α-quartz SiO2(10-10) with 7.6 vicinal silanols per nm², Cl atom (bonded to Al; accepting an H bond from O; one of 2 alike) of intact adsorbed AlCl3, 0.76 nm⁻² coverage; PBEsol ΔSCF on r2SCAN+rVV10 geometries (remark: not checked against measurements); Cl 2p3/2 XPS chemical shift referenced to the Cl atom bonded to Al in the free AlCl3 molecule: -1.39 eV
monoclinic hafnium(IV) oxide, barium–tantalum defect pair (BaHf–TaHf), total magnetic moment 0 μB for q = -1 and 1 μB for q = -2; HISS (remark: the host also self-traps holes; such values missed their lab check); vertical emission energy for radiative hole capture at charge state -2: 4.50 eV